Computed values

formula	space group	system	functional	remark	result
V4W4SnSi3	P-43m	on the lattice of V4Co4SnSi3	vdW-DF-cx	-	density of states within about 0.4 eV of the Fermi level 0.913 states/eV per atom; spin polarisation near the Fermi level 2.10 %; largest spin moment on one atom 0.774 μB
HfRu<sub>2</sub>IrO<sub>8</sub> (hafnium ruthenium iridium oxide)	Pmmm	+1.5% (100) biaxial strain	r²SCAN	-	density of states within about 0.4 eV of the Fermi level 0.548 states/eV per atom
Mg<sub>10</sub>TlAl intermetallic	C2	-	r²SCAN	-	density of states within about 0.4 eV of the Fermi level 0.362 states/eV per atom
TiV<sub>2</sub>W<sub>3</sub>N<sub>6</sub> (titanium vanadium tungsten nitride)	Imm2	+1.5% axial strain in the [001] direction	r²SCAN	-	density of states within about 0.4 eV of the Fermi level 0.358 states/eV per atom; energy relative to the unstrained cell 3.889 meV/atom; uniaxial stress, positive in tension 8.827 GPa
AuCuSn<sub>2</sub> intermetallic	P3m1	-2.4% (0001) biaxial strain	GGA-PBEsol	-	density of states within about 0.4 eV of the Fermi level 0.328 states/eV per atom; mean in-plane stress, positive in tension -4.324 GPa
Ga5AlN5P	P3m1	+1.5% biaxial strain in the (0001) plane	PBE+D3	-	density of states within about 0.4 eV of the Fermi level 0.045 states/eV per atom; energy relative to the unstrained cell 5.665 meV/atom; mean in-plane stress, positive in tension 4.650 GPa
divanadium hydride (V<sub>2</sub>H)	I4<sub>1</sub>/amd	-3% (001) biaxial strain	LAK	-	density of states within about 0.4 eV of the Fermi level 0.643 states/eV per atom
NbWS3Se	C2/m	+1.5% biaxial strain in the (100) plane	optB88-vdW	doubtful	density of states within about 0.4 eV of the Fermi level 0.461 states/eV per atom
Li<sub>9</sub>Ge<sub>4</sub> (lithium germanide)	P6<sub>3</sub>/mmc	+2.4% axial strain along [0001] at fixed cross-section	GGA-PBE	-	density of states within about 0.4 eV of the Fermi level 0.214 states/eV per atom; energy relative to the unstrained cell 3.057 meV/atom; uniaxial stress, positive in tension 2.318 GPa
AuAg<sub>8</sub>In<sub>2</sub>Sb (gold silver indium antimonide)	Amm2	-	GGA-PBEsol	-	density of states within about 0.4 eV of the Fermi level 0.314 states/eV per atom
HfCo<sub>4</sub>Al<sub>8</sub> intermetallic	I4/mmm	+3% (110) biaxial strain	DFT-LDA	-	density of states within about 0.4 eV of the Fermi level 0.630 states/eV per atom
SnMo<sub>3</sub>SeTe<sub>7</sub>	P3m1	-	rev-vdW-DF2	-	density of states within about 0.4 eV of the Fermi level 0.267 states/eV per atom
NaSbSTe	Pmm2	P = 4 GPa	r²SCAN+D3(BJ)-ATM	doubtful	density of states within about 0.4 eV of the Fermi level 0.176 states/eV per atom
W<sub>3</sub>NbSi<sub>8</sub> (tungsten niobium silicide)	P2/m	-	DFT-LDA	-	density of states within about 0.4 eV of the Fermi level 0.228 states/eV per atom
NbWMo2Se8	P3m1	-3% biaxial strain in the (0001) plane	rev-vdW-DF2	-	density of states within about 0.4 eV of the Fermi level 0.255 states/eV per atom
La<sub>2</sub>Mg<sub>17</sub> intermetallic	R-3m	-	optB88-vdW	-	density of states within about 0.4 eV of the Fermi level 0.493 states/eV per atom
EuOs4Sb12	Im-3	+3% uniaxial strain along [111], other dimensions held	GGA-PBE	doubtful	density of states within about 0.4 eV of the Fermi level 0.575 states/eV per atom; spin polarisation near the Fermi level 27.87 %
FeNiSn<sub>2</sub> intermetallic	P6/mmm	P = 12 GPa	GGA-PBE	-	density of states within about 0.4 eV of the Fermi level 0.703 states/eV per atom; spin polarisation near the Fermi level -28.40 %; largest spin moment on one atom 1.523 μB
CdFeTe2	P-4m2	+3% biaxial strain in the (001) plane, other dimensions held	GGA-PBE	doubtful	density of states within about 0.4 eV of the Fermi level 0.701 states/eV per atom; energy relative to the unstrained cell 13.55 meV/atom
TaTi<sub>3</sub>Se<sub>8</sub> (tantalum titanium selenide)	P-3m1	-	PBE+D3(BJ)	-	density of states within about 0.4 eV of the Fermi level 0.378 states/eV per atom
HfWO<sub>4</sub> (hafnium tungsten oxide)	P2<sub>1</sub>/c	-	r²SCAN	-	density of states within about 0.4 eV of the Fermi level 0.551 states/eV per atom
ZrNbN<sub>2</sub> (zirconium niobium nitride)	Imma	-0.5% axial strain in the [100] direction	r²SCAN	-	density of states within about 0.4 eV of the Fermi level 0.384 states/eV per atom; energy relative to the unstrained cell 0.351 meV/atom; uniaxial stress, positive in tension -1.847 GPa
NbZrCrN<sub>3</sub> (niobium zirconium chromium nitride)	I4mm	-	r²SCAN	-	density of states within about 0.4 eV of the Fermi level 0.349 states/eV per atom; largest spin moment on one atom 2.538 μB
MgSnO2	P3m1	on the lattice of MgZnO2	DFT-LDA	-	density of states within about 0.4 eV of the Fermi level 0.161 states/eV per atom